Ni3Rh8 (C2/m), (401) surface
functional: r²SCAN
specific surface energy: 2.51 J m⁻²